First-principles data

Compound; Symmetry; System; Functional; Remark; ΔE_sub [eV]
Ba2AgSi3; Fddd; In substituting for Si (site 2 of 2), 1 in 12; PBEsol; doubtful: it includes the strain energy of another functional's geometry; 0.67
Au2P3; C2/m; Cd substituting for Au (2-fold site), 1 in 12; r2SCAN; -; 0.63
Mg3Zn2O5; R-3m; Ga atom occupying a Zn lattice site (Ga(Zn)), site fraction 1/8; r2SCAN; -; 1.46
Ca4InBi; P4mm; Na atom occupying a Ca lattice site (Na(Ca)) (next to 1 Bi, 8 Ca and 4 In), site fraction 1/16; PET-MAD-S 1.6 (machine-learned potential); -; 0.71
TiV3Al2C2; P3m1; Ge atom occupying an Al lattice site (Ge(Al)) (next to 6 Al and 6 V), site fraction 1/8; PBEsol; -; -0.09
marcasite-type RuAs2; Pnnm; Sn atom occupying an As lattice site (Sn(As)), site fraction 1/16; PET-OMAD-S (machine-learned potential); -; 0.85
Zr3CN; R3c; S substituting for C, 1 in 6; r2SCAN+D3(BJ)-ATM; -; -1.45
InGaAs2; P3m1; Al atom occupying a Ga lattice site (Al(Ga)), -1.5% (0001) epitaxial strain, dopant fraction 1/9; WC; doubtful: it includes the strain energy of another functional's geometry; -0.29